A pair made of Hf replacing In and interstitial F in IGZO [No. 10] (Ga and Zn ordered in rows, charge 0, on the In site with 6 O at 2.17 to 2.23 Å, atom: O with 1 Zn at 2.03 Å, 2 In at 2.05 to 2.21 Å, 1 Hf at 2.12 Å and 1 F at 2.27 Å, 2.1 Å from the defect) was studied in r2SCAN ΔSCF (remark: such values missed their lab check), where its core-level O 1s binding-energy shift (relative to the same site in the perfect crystal) equals -0.31 eV, its core-level O 1s binding-energy shift (relative to the mean over O's sites in the perfect crystal) equals -0.54 eV, its initial-state part of the O 1s shift (relative to the same site in the perfect crystal) equals -0.46 eV and its final-state (screening) part of the O 1s shift (relative to the same site in the perfect crystal) equals 0.15 eV.